Computed values

polar orthorhombic Hf₀.₅Zr₀.₅O₂ (space group 29) with a cation-site Si fraction of 6.25% (film orientation (001), biaxial strain -2%, one Hf₁₅Zr₁₅Si₂O₆₄ SQS, switching path: uniform, polar ↔ spacer layer swap) was studied in r²SCAN+rVV10, where its average anion displacement during polarization switching, measured against the cations equals 0.488 Å and its effective anion charge averaged over the switching path equals -2.00 e.

Within DFT (r2SCAN), the L12 Al3Sc(111) / 3.5 C atoms per nm² / L12 Al3Sc(111) junction (listed from the bottom up, close-packed rows parallel, the two leads aligned) (remark: an idealized interface; a lower structure may exist) is found to have a Q_Bader/A of the C of -11.2 e/nm².